Simulation summary

Within PBEsol, CaAgIn (space group I4/mmm) (on the lattice of CaMgIn) is found to have a calculated band gap of 0.00 eV.
Within HSE06, PbSc2S4 (space group R-3m) is found to have a calculated band gap of 1.72 eV.
Within WC, Pd2HfGe2 (space group I4/mmm, tetragonal) is found to have a calculated band gap of 0.00 eV.
ordered Ge0.5Si0.5C (space group R3m, rhombohedral) (ε_[0001] = +0.5%, uniaxial) was studied in PBEsol+D3(BJ), where its calculated band gap equals 0.30 eV.
Within HISS+SOC, Y5Ta2O12 (space group C2/m) (remark: doubtful: a missing or small moment may come from starting with too little spin, or none) is found to have a calculated band gap of 0.00 eV.
Rb2MgGeO4 (space group I-4, tetragonal) was studied in r2SCAN, where its calculated band gap equals 4.25 eV.
CaGaH5 (space group P21, monoclinic) was studied in rVV10, where its calculated band gap equals 2.34 eV.
Zr3SeS5 (space group R3, rhombohedral) (ε_biax = +1% in the (0001) plane) was studied in HSE06+D3, where its calculated band gap equals 1.73 eV.
TaAlSn (space group Imma) was studied in PBEsol, where its calculated band gap equals 0.00 eV.
BaMoAsO6 (space group P312, trigonal) was studied in HSE06, where its calculated band gap equals 1.61 eV.
Within HSE06, YBiOS2 (space group Ima2) is found to have a calculated band gap of 2.17 eV.
ZrCoNiZn (space group F-43m) was studied in HSE06, where its calculated band gap equals 0.00 eV.